r2SCAN+rVV10 gives CoAg₄S₃ (P2₁/c, #14) a total magnetic moment per atom of 0.0 Bohr magnetons per atom.
r²SCAN predicts that Be₃Sr₄Si₂₀ (Pm3̄n, #223) has a formation enthalpy of -0.2 eV per atom.
r²SCAN gives ZrNiN₂ (P3m1, #156) a ρ of 6.08 g cm⁻³, a cohesive energy of 5.86 eV per atom and a density of states at the Fermi level of 0.307 per eV per atom.
r2SCAN+rVV10 predicts that InBS₃ (P2₁/c, #14) has a volume per atom of 21 Å³ per atom.
r²SCAN predicts that PtSc₄Si₄ (C2/m, #12) has a shear modulus G of 69 GPa and a Young's modulus of elasticity of 173 GPa.
r2SCAN+D4 gives Zn₃Ge₂Sb₄ (P4̄3m, #215) a ρ of 5.67 g cm⁻³ and a density of states at the Fermi level of 0.149 per eV per atom.
HSE06 predicts that NbCo₂BaN₃ (P2₁/c, #14) has a theoretical direct band gap of 0.97 eV and a ρ of 6.07 g cm⁻³.
r²SCAN predicts that Bi₃Mg₅Ca (P2/m, #10) has a volume per atom of 28 Å³ per atom.